Simulation summary

We ran DFT (r2SCAN) on a (130)-oriented Ca2Ta2O7 surface [Imma, #74] (remark: perhaps lowered by a distortion) and found that its surface energy is 1.34 J/m2.